First-principles data

Fr4AuBr3 in Cmmm, neutral Au vacancy, 32-atom cell | r2SCAN meta-GGA | cell spin magnetic moment: 1 μB | largest atomic spin magnetic moment: 0.023 μB
monoclinic Pd<sub>5</sub>Se<sub>4</sub> in P2<sub>1</sub>/c, monoclinic | GGA-PBEsol | lattice parameter along the a axis: 6.618 Å | lattice constant b: 4.580 Å | cell parameter along the c axis: 11.07 Å | ρ: 8.579 g/cm3 | average nearest-neighbor distance: 2.422 Å | conventional unit cell angle β: 101.9 °
PtTa<sub>2</sub>S<sub>2</sub>Se<sub>4</sub>, P<sub>Se</sub> defect (3-fold site) in a sheet, doped with 8.33% phosphorus | r2SCAN meta-GGA | out-of-plane distance between the outermost atoms: 3.623 Å | average of the 3 shortest interatomic distances from the doping site: 2.473 Å | change in the in-plane area per atom: -0.647 %
TiS5 in Cmcm, sheet, 2 layers | HSE06+D3(BJ) | cleavage energy: 0.54 J m-2